First-principles data

| crystal | system | functional | remark | result |
|---|---|---|---|---|
| α-cristobalite SiO2(101) with 4.9 single silanols per nm² | C atom (bonded to 3 H and Al) of intact adsorbed AlMe, coverage 0.61 per nm² | r2SCAN ΔSCF on r2SCAN+rVV10 geometries | not checked against measurements | core-level C 1s binding-energy shift (relative to C bonded to 3 H and Al in gaseous AlMe) -1.01 eV; initial-state part of the C 1s shift (relative to C bonded to 3 H and Al in gaseous AlMe) -0.23 eV; final-state (screening) part of the C 1s shift (relative to C bonded to 3 H and Al in gaseous AlMe) -0.78 eV |
| Ru(0001)-p(2×2)-O (θ = 1/4, hcp sites) | C atom (bonded to 3 H and Ga; C-Ga 1.97 Å; one of 2 alike) of intact adsorbed GaMe3, adsorbed at a surface density of 0.99 × 10¹⁴ per cm² | r2SCAN ΔSCF on r2SCAN+rVV10 geometries | not checked against measurements; at best metastable, as a reacted form is lower | C 1s XPS chemical shift vs. gas-phase Ga(CH3)3 (C bonded to 3 H and Ga) after adding the surface's pre-adsorption work function -1.52 eV; initial-state part of the C 1s shift (relative to C bonded to 3 H and Ga in gaseous GaMe3, after adding the adsorbate-free surface's work function) 0.23 eV; final-state (screening) part of the C 1s shift (relative to C bonded to 3 H and Ga in gaseous GaMe3, after adding the adsorbate-free surface's work function) -1.75 eV |
| OH-terminated m-HfO2(-111) (terminal OH: 2.3 nm⁻², bridging OH: 2.3 nm⁻²) | C atom (bonded to 2 H, C and Ru, and to Hf of the surface) of intact adsorbed (2,4-dimethylpentadienyl)(ethylcyclopentadienyl)ruthenium, adsorbed at a surface density of 0.76 × 10¹⁴ per cm² | PBEsol ΔSCF on r2SCAN+rVV10 geometries | not checked against measurements | core-level C 1s binding-energy shift (relative to C bonded to 2 H, C and Ru in gaseous Ru(EtCp)(dmpd)) -0.21 eV |
| bare Mo(110) surface | C atom (bonded to 2 H and 2 C) of intact adsorbed Si(nPr)Cl3, adsorbed at a surface density of 0.89 × 10¹⁴ per cm² | PBEsol ΔSCF on r2SCAN+rVV10 geometries | not checked against measurements; at best metastable, as a reacted form is lower | core-level C 1s binding-energy shift (relative to C bonded to 2 H and 2 C in gaseous Si(nPr)Cl3, after adding the adsorbate-free surface's work function) -1.06 eV |